Computed values

[r2SCAN on HSE06 geometries] monoclinic ZrO₂, La replacing Zr adjacent to Y replacing Zr, charge -1, spin 1/2, about C1 symmetry, nucleus: Zr with 7 O at 2.04 to 2.34 Å, 4.02 Å from the atom with the most spin (remark: this charge is never the stable one; the isotropic part lacks core polarization; in a test radical the isotropic part was over 25% off the all-electron value): Zr-91 spin-dipolar hyperfine constant A_dip (A∥ = A_iso + 2A_dip) = -3.99 MHz
[r2SCAN on HSE06 geometries] ordered Hf₀.₅Zr₀.₅O₂ (Pc), Mg replacing Hf adjacent to Y replacing Hf, polar orthorhombic phase, Hf and Zr in alternate (001) planes, charge 0, spin 1/2, about C1 symmetry, nucleus: Zr with 7 O at 2.05 to 2.27 Å, 2.09 Å from the atom with the most spin (remark: a lower, rearranged state exists; the isotropic part lacks core polarization; in a test radical the isotropic part was over 25% off the all-electron value): Zr-91 spin-dipolar hyperfine constant A_dip (A∥ = A_iso + 2A_dip) = 0.46 MHz